DFT results

[MACE-MPA-0 (machine-learned potential)] Ag2Se3 (Immm): formation energy = 0.1 eV/atom
[r²SCAN] Cu₂HgPbS₃Se (No. 8): formation energy = -0.3 eV/atom
[GGA-PBEsol] WTeO₆ (No. 147): formation energy = -1.6 eV/atom
[HSE] Sr₂SnMg₂Se₅ (No. 107) (remark: doubtful: it includes the strain energy of another functional's geometry): formation energy = -1.4 eV/atom
[N12] PbSnTe₂ (No. 1) (remark: doubtful: it includes the strain energy of another functional's geometry): formation energy = -0.3 eV/atom
[r²SCAN] Ba₃S (No. 67): formation energy = -1.0 eV/atom
[LDA] ordered Si₃.₅Ge₀.₅C₃ (No. 160) (remark: doubtful: it includes the strain energy of another functional's geometry): formation energy = -0.1 eV/atom
[AM05] TaZrCN (R-3m) (remark: doubtful: it includes the strain energy of another functional's geometry): formation energy = -1.3 eV/atom
[GGA-PBEsol] CdSiSbAs (I212121): formation energy = 0.0 eV/atom
[HSE] MoAl2 (I4/mmm): formation energy = -0.1 eV/atom
[rVV10] C₈H₂₄N₆NiO₄ (No. 2): formation energy = -0.3 eV/atom
[mBEEF] Pd₅Bi (No. 67) (remark: doubtful: it includes the strain energy of another functional's geometry): formation energy = -0.2 eV/atom
[HSE] Ca₄ZnO₅ (No. 79): formation energy = -2.7 eV/atom
[WC] Ag₃In₂ (No. 12) (remark: doubtful: it includes the strain energy of another functional's geometry): formation energy = 0.0 eV/atom
[rev-vdW-DF2] RuCu₂Al₃ (No. 164) (remark: doubtful: it includes the strain energy of another functional's geometry): formation energy = -0.4 eV/atom
[LDA] YLuZr₆Cu₄ (No. 107) (remark: doubtful: it includes the strain energy of another functional's geometry): formation energy = -0.1 eV/atom